DFT results

HSE06 gives N on O's site in ZnAlON (Pmc21) an acceptor level (0/-) above Ev of 0.88 eV and an acceptor level (0/-) below Ec of 2.57 eV. r2SCAN gives a (101)-oriented surface of PrCuSb2 (P4/nmm) (terminated by Sb over CuSb) a half the trace of the surface stress tensor (tensile positive) of 1.0 N/m. r2SCAN gives a configurationally random alloy of Zr5Ge1.5Sb1.5 (P6_3/mcm) a formation energy of -0.82 eV/atom. r2SCAN on a learned potential's paths predicts that Ba_i diffusion in cubic BaSnO3 (ion charge: 2, path: the easiest) has a migration barrier of 0.69 eV. r2SCAN+rVV10 gives Mn as a dilute alloying solute in Bi (C2/m) (remark: it replaces Bi) an enthalpy of solution from the pure element of 0.68 eV, a volume change ΔV of -11.2 Å³ per solute atom and an impurity moment μ_imp of 4.3 μB. r2SCAN predicts that the (210) surface of TaCoGe (Pnma) (ending in Ge over Ta) has a workfunction of 4.64 eV. HSE06 predicts that a H_i center in orthorhombic YCoO3 has a donor level (+/0) above Ev of 2.41 eV and a donor level (+/0) below Ec of 0.76 eV. HSE06 predicts that the Ge_Al–Ge_Al center in sapphire (Al2O3) has a net spin moment at charge +2 of 0 μB, a net spin moment at charge 0 of 0 μB and a net spin moment at charge -2 of 0 μB. r2SCAN predicts that a (11-20)-oriented surface of ZnAlAsSe (R3m) (terminated by ZnAlAsSe over ZnAlAsSe) has a calculated E_gap at the surface of 2.00 eV. HSE06 gives a (0001)-oriented surface of GeSb4Te6S (P-3m1) (terminated by Te over Sb and Te, from the bulk band edges) an electron affinity χ of 4.18 eV. r2SCAN predicts that a (100)-oriented surface of pyrochlore Bi2Sn2O7 (Fd-3m) (terminated by half a layer of Bi2Sn2 over O) has a calculated E_gap at the surface of 2.61 eV. HSE06 predicts that a V_Bi center in smirnite (Bi2O2(TeO3)) (4c site (0.38, 0.25, 0.48)) (remark: further charges may be stable) has a double donor level (2+/+) above Ev of 0.33 eV, a double donor level (2+/+) below Ec of 2.81 eV, a transition level (+/-) above Ev of 1.35 eV, a transition level (+/-) below Ec of 1.79 eV, a transition level (-/3-) above Ev of 1.37 eV and a transition level (-/3-) below Ec of 1.77 eV. r2SCAN with HSE06 band edges gives a V_B center in Ba6SrZr(BO3)6 (R-3) (remark: further charges may be stable) a double donor level (2+/+) above Ev of 0.63 eV, a double donor level (2+/+) below Ec of 5.24 eV, a donor level (+/0) above Ev of 1.45 eV, a donor level (+/0) below Ec of 4.43 eV, an acceptor level (0/-) above Ev of 2.32 eV and an acceptor level (0/-) below Ec of 3.55 eV. HSE06 gives Fe_i diffusion in ordered zinc-blende In0.5Ga0.5As (q = +1, unpaired electrons: 3) (remark: The search reached its limit of time before it had tried every likely hop, so a lower path is likelier than usual) an E_mig within the (0 0 1) plane of 0.34 eV. r2SCAN predicts that the (110) surface of Co4SnSb12 (Im-3) (ending in half a plane of Co2Sb2 over 2 Sb) has a surface energy per unit area of 0.81 J m⁻². HSE06 gives a P_Si center in CaMgSi2O6 (C2/c) a transition level (+/-) above Ev of 4.44 eV and a transition level (+/-) below Ec of 2.06 eV.